First-principles data

Compound & Symmetry & Case & Functional & Result \\
\hline
TiNbRu$_{4}$Al$_{2}$ & R$\bar{3}$m & - & PBE & unit-cell edge length a 4.342 angstrom; lattice constant c 21.25 angstrom \\
MgHfB$_{4}$ & Pmmm & - & r²SCAN & unit-cell edge length a 3.119 angstrom; unit-cell parameter b 3.475 angstrom; lattice constant c 5.367 angstrom \\
CdHg$_{2}$Te$_{3}$ & Cm & bismuth-for-cadmium substitution, 1/5 substitution & PBEsol & unit-cell edge length a 8.027 angstrom; unit-cell parameter b 13.87 angstrom; lattice constant c 4.657 angstrom; average bond length at the dopant site (4 nearest neighbors) 3.028 angstrom; relative change in mean atomic volume 2.370 % \\
Au & - & (311) film, about 9 Å thick & PBEsol & unit-cell edge length a 2.885 angstrom; unit-cell parameter b 9.570 angstrom; mean NN distance 2.800 angstrom; separation of the outermost nuclei along the surface normal 7.089 angstrom \\
Sn$_{2}$GeSiO$_{8}$ & Cmmm & - & r²SCAN & unit-cell edge length a 6.346 angstrom; unit-cell parameter b 6.481 angstrom; lattice constant c 6.004 angstrom \\
lithium aluminum hydride (LiAlH$_{4}$) & Cmm2 & +0.75% biaxial strain in the (110) plane & PBEsol & unit-cell edge length a 5.615 angstrom; unit-cell parameter b 5.708 angstrom; lattice constant c 4.036 angstrom \\
InFe3O6 & R3 & Co substituting for Fe (site 3 of 3), 1 in 12 & PBEsol & unit-cell edge length a 5.105 angstrom; lattice constant c 13.76 angstrom; average bond length at the dopant site (6 nearest neighbors) 1.925 angstrom; relative change in mean atomic volume -0.822 % \\
TiTa$_{7}$Al$_{2}$C$_{6}$ & P3m1 & nitrogen-for-carbon substitution (site 2 of 6), 16.7% N substitution & r²SCAN & unit-cell edge length a 3.117 angstrom; lattice constant c 24.10 angstrom; average bond length at the dopant site (6 nearest neighbors) 2.200 angstrom; relative change in mean atomic volume -0.407 % \\